| Crystal | Space group | Method | Remark | Result |
|---|---|---|---|---|
| BeZn₃Te₃S | R3m | r2SCAN meta-GGA | - | calculated bandgap energy 1.66 eV |
| BeHg₂ZnTe₄ | P4̄m2 | DFT (PBEsol) | - | electron effective mass m* 0.04 m_0 |
| RuFeP₄ | P2/m | rMS-RPBEl | doubtful | m_h* (harmonic average over directions) 0.374 m_0 |
| Zn2TiSe4 | I-42m | GW (G₀W₀@HSE06) | - | calculated bandgap energy 2.28 eV |